Calculated properties

formula & system & theory & remark & result \\
\hline
SiO$_2$/Si$_{0.75}$Ge$_{0.25}$(110) interface with the Si$_{0.75}$Ge$_{0.25}$ strained to Si & Si dangling bond (backed by three Si, a centre of the Pb family) with added OH near the interface, 0.8 Å into the Si0.75Ge0.25 from interface 2 & HISS & one site in one model; the site was built around H, so may be tight; a lower structure may be missing; not checked against measurements & passivation reaction energy (negative if exothermic) exchanging atoms with O2 molecules and H2 molecules (Fermi level at mid-gap of Si0.75Ge0.25) -4.17 eV; passivation reaction energy (negative if exothermic) from H2O, releasing 1/2 H2 (Fermi level at mid-gap of Si0.75Ge0.25) -1.41 eV \\
As dangling bond (backed by one Al, one Ga and one In) with added OH near the interface of Al2O3 on As-terminated In0.5Ga0.5As(001) & 1.1 Å into the In0.5Ga0.5As from interface 1, the upper As-terminated (001) face of In0.5Ga0.5As against Al2O3 & DFT (r2SCAN) & one site in one model; the site was built around H, so may be tight; a lower structure may be missing; the passivant doesn't stay bonded at the defect; the defect moves or rebonds away from this site; not checked against measurements & passivation reaction energy (negative if exothermic) exchanging atoms with O2 molecules and H2 molecules (Fermi level at mid-gap of In0.5Ga0.5As) -3.59 eV; passivation reaction energy (negative if exothermic) from H2O, releasing 1/2 H2 (Fermi level at mid-gap of In0.5Ga0.5As) -1.11 eV \\